We ran DFT (r2SCAN) on Zr8W [#139] and found that its formation energy is 0.13 eV per atom.
When Hf2MnRu3 [R-3m] is calculated with PET-OMat-S (machine-learned potential), the formation energy is -0.39 eV per atom.
We ran SCAN on AgAuAl [#38] (remark: doubtful: it includes the strain energy of another functional's geometry) and found that its energy relative to the Fmm2 order is 11.25 meV/atom.
When Ti2TaV3C4 [#164] (pressure: 16 GPa) is calculated with DFT (r2SCAN), the change in volume is -6.908 %.
We ran DFT (LDA) on ZrGaAl2 [P4/mmm] and found that its elastic Debye temperature is 435.7 K.
When TiSnPtS6 [#156] (biaxially strained by -0.8% in the (0001) plane) is calculated with rev-vdW-DF2, the energy relative to the unstrained cell is 1.447 meV/atom and the mean in-plane stress, positive in tension is -1.395 GPa.
We ran DFT (r2SCAN) on Ba2BO3Br [P321] and found that its density is 3.932 g/cm³, its mean distance to the nearest neighbour is 2.018 Å, its lattice constant a is 5.264 Å, its lattice constant c is 7.276 Å and its mean distance from the Ba site to its 3 nearest neighbours is 2.484 Å.
When MnNi5Ga6 [#71] is calculated with PET-OMat-S (machine-learned potential) (remark: not the ground state), the bulk modulus is 140 GPa.
When Ti4Mn3Pd [#123] (+1.6% [110] uniaxial strain) is calculated with DFT (PBEsol), the density of states within about 0.2 eV of the Fermi level is 0.673 states/eV per atom, the spin polarisation near the Fermi level is -25.84 %, the largest spin moment on one atom is 0.337 μB, the energy relative to the unstrained cell is 2.546 meV/atom and the uniaxial stress, positive in tension is 4.223 GPa.
When MoWCo4Ni2 [#65] (+2.4% equibiaxial strain in (010), other strain components zero) is calculated with BLYP, the density of states within about 0.2 eV of the Fermi level is 1.231 states/eV per atom.
When NiAl5 [#164] is calculated with DFT (PBEsol), the density of states within about 0.2 eV of the Fermi level is 0.395 states/eV per atom, the shear modulus (Hill average) is 37.03 GPa, the Young's modulus (Hill average) is 98.71 GPa, the elastic constant C11 is 145.5 GPa, the elastic constant C12 is 78.14 GPa and the elastic constant C13 is 66.22 GPa.
When MnPt2Ni5 [#65] (using the MnFe2Ni5 cell parameters) is calculated with DFT (PBEsol), the calculated band gap is 0.00 eV.
When Pt4S5Te3 [Pm] (+1.5% shear strain between [100] and [010]) is calculated with MS0, the density of states within about 0.4 eV of the Fermi level is 0.222 states/eV per atom.
When Li2PbGeS3Se [#35] (Cm ordering, 44% unlike pairs) is calculated with SCAN+rVV10 (remark: doubtful: it includes the strain energy of another functional's geometry), the energy relative to the Cm order with 50% unlike pairs is 4.054 meV/atom.
When WAu3 [#59] is calculated with OFR2, the density of states within about 0.2 eV of the Fermi level is 1.076 states/eV per atom.
We ran mBJ on Y5Ga3N8 [#21] (using the Sc5Ga3N8 cell parameters) and found that its onset of strong absorption (10 per μm) is 3.102 eV, its reflectance at 589 nm is 23.28 %, its refractive index at 589 nm is 2.857, its extinction coefficient at 589 nm is 0.143, its refractive index at 193 nm is 2.608 and its extinction coefficient at 193 nm is 1.023.